r²SCAN+U gives LaTiF6 in Immm, orthorhombic a net magnetic moment μ of 0.12 μB/atom.
r²SCAN+U+rVV10 predicts that Fr2CrI4 in I4/mmm has a net magnetic moment μ of 0.57 μB/atom.
DFT (r2SCAN) predicts that Sc3Zr3MnSb2 in P-62m, hexagonal has a net magnetic moment μ of 0.00 μB/atom.
DFT (r2SCAN) gives Ca2BiPdO6 in P2_1/c, monoclinic a net magnetic moment μ of 0.00 μB/atom.
r²SCAN+rVV10 gives Cs2NpI4Cl2 in C2/m, monoclinic a net magnetic moment μ of 0.00 μB/atom.
DFT (r2SCAN) gives Sc5Zn2Te in I4/mcm, tetragonal a net magnetic moment μ of 0.18 μB/atom.
DFT (r2SCAN) predicts that Ti2FeRu in P4/mmm, tetragonal has a net magnetic moment μ of 0.04 μB/atom.
r²SCAN+U predicts that Ba10CuRu4O20 in I4/m, tetragonal has a net magnetic moment μ of 0.00 μB/atom.
r²SCAN+rVV10 predicts that CaScBi in I4/mmm, tetragonal has a net magnetic moment μ of 0.26 μB/atom.
DFT (r2SCAN) predicts that Cr2Pd8As in Immm, orthorhombic has a net magnetic moment μ of 0.00 μB/atom.
r²SCAN+U predicts that MnIn2PaO6 in R3, rhombohedral has a net magnetic moment μ of 0.59 μB/atom.
r²SCAN+rVV10 gives RuOF2 in Pca2_1, orthorhombic a net magnetic moment μ of 0.00 μB/atom.
DFT (r2SCAN) predicts that Na4NpS5 in I4/m, tetragonal has a net magnetic moment μ of 0.00 μB/atom.
DFT (r2SCAN) predicts that TaCo3In2 in P4/mmm, tetragonal has a net magnetic moment μ of 0.00 μB/atom.
r²SCAN+U gives NaLiCoO3 in C2/c, monoclinic a net magnetic moment μ of 0.00 μB/atom.
DFT (r2SCAN) predicts that Pa2AmO7 in R-3m, rhombohedral has a net magnetic moment μ of 0.00 μB/atom.
r²SCAN+rVV10 predicts that Cs2Tl2IrO4 in C2/m has a net magnetic moment μ of 0.00 μB/atom.
DFT (r2SCAN) predicts that Y2MnS4 in Cmc2_1, orthorhombic has a net magnetic moment μ of 0.00 μB/atom.
r²SCAN+U predicts that Fr2PuO2Br4 in P2_1/c, monoclinic has a net magnetic moment μ of 0.22 μB/atom.
DFT (r2SCAN) gives Ru2MnGe in P4/mmm, tetragonal a net magnetic moment μ of 0.78 μB/atom.
DFT (r2SCAN) gives LiEu(SO4)2 in P-4n2, tetragonal a net magnetic moment μ of 0.50 μB/atom.
r²SCAN+rVV10 gives PaHSeCl in R3m, rhombohedral a net magnetic moment μ of 0.25 μB/atom.
DFT (r2SCAN) predicts that Fe8Co2Rh in C2/m has a net magnetic moment μ of 2.43 μB/atom.
DFT (r2SCAN) gives Hf4VRu5 in P4/mmm, tetragonal a net magnetic moment μ of 0.00 μB/atom.
DFT (r2SCAN) predicts that SrLaOsO6 in P-31c, trigonal has a net magnetic moment μ of 0.11 μB/atom.
DFT (r2SCAN) gives TiV5Pd2 in P-4m2, tetragonal a net magnetic moment μ of 0.00 μB/atom.
r²SCAN+U predicts that CsNiCr2O8 in P-1, triclinic has a net magnetic moment μ of 0.08 μB/atom.
r²SCAN+U gives Ra2NbMoO6 in Fm-3m, cubic a net magnetic moment μ of 0.00 μB/atom.
DFT (r2SCAN) predicts that Gd3MgO in Pm-3m has a net magnetic moment μ of 0.00 μB/atom.
DFT (r2SCAN) gives Zr7Co3 in P6_3mc, hexagonal a net magnetic moment μ of 0.00 μB/atom.
r²SCAN+U predicts that Cr2ZrSbO8 in Cmmm, orthorhombic has a net magnetic moment μ of 0.42 μB/atom.
DFT (r2SCAN) predicts that Ta2Co3Si in P6_3/mmc, hexagonal has a net magnetic moment μ of 0.07 μB/atom.